rhombohedral SrMgTe2 in R-3m, No. 166 by r²SCAN → calculated smallest direct gap 2.723 eV